{"formula": "α-cristobalite SiO2(101) with 4.9 NH2 per nm²", "case": "etch step (*O)3SiF + HF(g) → (*O)2SiF2 + *OH (HF breaking the Si-O back bond), 1.63 nm² cell", "xc": "rev-vdW-DF2//r2SCAN+rVV10", "remark": "not checked against measurements; the surface is metastable, as it has a lower form", "initial-state adsorption energy E_ad (negative for binding) [eV]": -0.64, "E(product) − E(separated reactants) [eV]": 0.17, "ΔE_r for the best of the sites examined (separated reactants to product) [eV]": -0.42}